DFT results

- CaMgS2O8 [No. 164]: PBEsol heat of formation -2.18 eV/atom
- Au7Cd3 [No. 12]: N12 V/N 18.0 A^3/atom
- CaPtSi [No. 198]: PBEsol heat of formation -0.98 eV/atom
- HfZr2TaSe8 [No. 10], neutral selenium vacancy (V_Se) (site 2 of 4), simulation box of 24 atoms: HSE06 electronic density of states near the Fermi level (within about 0.4 eV) 0.240 states/eV per atom